| Formula | Symmetry | Theory | Remark | Result |
|---|---|---|---|---|
| ZnTi(SO4)3 | R3c, #161 | r²SCAN | - | calculated smallest direct gap 2.90 eV |
| Fr3Am2Cl8 | P-1, #2 | HSE | - | calculated smallest direct gap 0.15 eV |
| MgScGaS4 | Pnma | HSE | - | calculated smallest direct gap 2.95 eV; calculated band gap in the presence of spin-orbit coupling 2.84 eV |
| MgAlCrO4 | Imma, #74 | HSE | - | calculated smallest direct gap 5.25 eV |
| Zr(H2PO4)(PO4)·2H2O | P21, #4 | HSE | - | calculated smallest direct gap 6.54 eV; calculated band gap in the presence of spin-orbit coupling 6.51 eV |
| Bi3O4F | C2/c, #15 | HSE | - | calculated smallest direct gap 3.59 eV; calculated band gap in the presence of spin-orbit coupling 3.28 eV; calculated smallest direct gap including spin–orbit coupling (SOC) 3.28 eV |
| C4H7CdN3O6S | P-1, #2 | HSE | - | calculated smallest direct gap 4.32 eV; calculated band gap in the presence of spin-orbit coupling 4.24 eV |
| C22H28I2N4Ni | P-1, #2 | HSE | - | calculated smallest direct gap 4.01 eV; calculated band gap in the presence of spin-orbit coupling 3.80 eV; calculated smallest direct gap including spin–orbit coupling (SOC) 3.84 eV |
| CdBrCl2 | P-1, #2 | HSE | - | calculated smallest direct gap 2.69 eV; calculated band gap in the presence of spin-orbit coupling 2.63 eV |
| K2TlCrCl6 | P21/c, #14 | HSE | - | calculated smallest direct gap 3.40 eV; calculated band gap in the presence of spin-orbit coupling 3.35 eV |
| Fr2TlCrF6 | Fm-3m, #225 | r²SCAN+U | - | calculated smallest direct gap 3.92 eV; calculated band gap in the presence of spin-orbit coupling 3.69 eV |
| SrGaF5 | C2/c, #15 | HSE | - | calculated smallest direct gap 8.35 eV; calculated band gap in the presence of spin-orbit coupling 8.35 eV |
| Li2AgPtCl8 | P-1, #2 | HSE | - | calculated smallest direct gap 1.38 eV |
| LaGdCu2O4 | P-3m1, #164 | HSE | - | calculated smallest direct gap 3.93 eV |
| SrRuIrO6 | P312, #149 | HSE | - | calculated smallest direct gap 1.77 eV |
| Rb2Mg(H2P2O7)2·2H2O | P-1, #2 | HSE | - | calculated smallest direct gap 7.30 eV; calculated band gap in the presence of spin-orbit coupling 7.29 eV |
| cubic K2SiH6 | - | HSE | - | calculated smallest direct gap 3.57 eV; calculated band gap in the presence of spin-orbit coupling 3.11 eV |
| BiGaRuO6 | P42nm, #102 | HSE | - | calculated smallest direct gap 1.09 eV |
| RbAlSiO4 | P63 | HSE | - | calculated smallest direct gap 6.43 eV; calculated band gap in the presence of spin-orbit coupling 6.38 eV |
| MnGeF4 | Pmn21 | HSE | - | calculated smallest direct gap 5.09 eV |
| Sn3GeO8 | Immm, #71 | HSE | - | calculated smallest direct gap 2.88 eV; calculated band gap in the presence of spin-orbit coupling 2.88 eV; calculated smallest direct gap including spin–orbit coupling (SOC) 2.88 eV |
| Rb2LiRhF6 | Fm-3m | HSE | - | calculated smallest direct gap 4.39 eV; calculated band gap in the presence of spin-orbit coupling 4.29 eV |
| Pm2TbIn3Se6 | C2/m | HSE | 4f levels left out | calculated smallest direct gap 1.72 eV |
| Cs2AgBr2F2 | Cmce, #64 | HSE | - | calculated smallest direct gap 1.89 eV |